Computed values

According to HSE12s+SOC, the (100) surface of AlB2P2As [C2] (5.1 Å film) has an ionization energy of 5.4 eV.